Within r2SCAN meta-GGA, the InAs/Mg0.8P0.2O1.3 interface (remark: a learned potential made the glass; this method failed its lab check) is found to have a dielectric film density of 2.751 g/cc and an insulator's high-frequency relative permittivity ε_∞ of 2.558. Within r2SCAN meta-GGA, the Ge/LuTaO4 interface (remark: a learned potential made the glass; this method failed its lab check) is found to have a dielectric film density of 8.455 g/cc and an insulator's high-frequency relative permittivity ε_∞ of 3.914. Within r2SCAN meta-GGA, the InAs/Y0.6Zn0.4O1.3 interface (remark: a learned potential made the glass; this method failed its lab check) is found to have a dielectric film density of 5.097 g/cc and an insulator's high-frequency relative permittivity ε_∞ of 3.816. Within r2SCAN meta-GGA, the WS2 monolayer/Al2Hf2O7 interface (remark: a learned potential made the glass; this method failed its lab check) is found to have a dielectric film density of 6.537 g/cc and an insulator's high-frequency relative permittivity ε_∞ of 3.517. amorphous P0.9Be0.1O2.35 on 3C-SiC was studied in r2SCAN meta-GGA (remark: a learned potential made the glass; this method failed its lab check), where its dielectric film density equals 1.866 g/cc and its insulator's high-frequency relative permittivity ε_∞ equals 1.960. Within r2SCAN meta-GGA, the Ge/Ta0.7Sr0.3O2.05 interface (remark: a learned potential made the glass; this method failed its lab check) is found to have a dielectric film density of 6.343 g/cc and an insulator's high-frequency relative permittivity ε_∞ of 3.508. the 4H-SiC/Si0.9Zr0.1O1.22N0.52 interface was studied in r2SCAN meta-GGA (remark: a learned potential made the glass), where its dielectric film density equals 2.678 g/cc and its insulator's high-frequency relative permittivity ε_∞ equals 2.774. Within r2SCAN meta-GGA, amorphous Hf0.6Ti0.4O2 on monolayer MoSe2 (remark: a learned potential made the glass; this method failed its lab check) is found to have a dielectric film density of 6.734 g/cc and an insulator's high-frequency relative permittivity ε_∞ of 4.366.